Simulation summary

* Sc2PdCu (No. 225): r²SCAN permittivity at 633 nm (ε1) -4.5, permittivity at 633 nm (ε2) 5.6
* Ca2Ru2Al (No. 71): r²SCAN permittivity at 633 nm (ε1) -2.6, permittivity at 633 nm (ε2) 20
* SrCaZn (No. 107): r²SCAN permittivity at 633 nm (ε1) -11, permittivity at 633 nm (ε2) 7.3
* NaRu2P2 (No. 139): r²SCAN permittivity at 633 nm (ε1) 5.9, permittivity at 633 nm (ε2) 12